| crystal | symmetry | case | functional | remark | result |
|---|---|---|---|---|---|
| orthorhombic chromium aluminum boride Cr3Al2B2 | No. 65 | - | r2SCAN | not the ground state | density of states within about 0.2 eV of the Fermi level 0.350 states/eV per atom; spin polarisation near the Fermi level -63.70 %; largest spin moment on one atom 2.611 μB |
| Zr3VO | Cmcm | spins ferromagnetic | LDA | - | density of states within about 0.2 eV of the Fermi level 1.145 states/eV per atom; spin polarisation near the Fermi level -1.83 %; largest spin moment on one atom 1.075 μB |
| cubic intermetallic NbAgCu4 | No. 216 | - | HISS | - | density of states within about 0.2 eV of the Fermi level 0.322 states/eV per atom; shear modulus (Hill average) 71.62 GPa; Young's modulus (Hill average) 185.8 GPa; elastic constant C11 234.5 GPa; elastic constant C12 112.0 GPa; elastic constant C44 79.55 GPa |
| orthorhombic intermetallic NbMoIr2Co4 | No. 38 | - | HSE06 | - | density of states within about 0.2 eV of the Fermi level 0.305 states/eV per atom; spin polarisation near the Fermi level 51.47 %; largest spin moment on one atom 2.246 μB |
| TiNi4Al5 | P4/mmm | -1% biaxial strain in the (001) plane | LDA | - | density of states within about 0.2 eV of the Fermi level 0.500 states/eV per atom |
| rhombohedral intermetallic RuCu3Al3 | No. 160 | - | WC | - | density of states within about 0.2 eV of the Fermi level 0.508 states/eV per atom |
| orthorhombic ordered ScZn2.5Cd0.5 | No. 38 | - | r2SCAN | - | density of states within about 0.2 eV of the Fermi level 0.439 states/eV per atom |
| SrPdZnAsSb | P4/nmm | - | vdW-DF | - | density of states within about 0.2 eV of the Fermi level 0.510 states/eV per atom |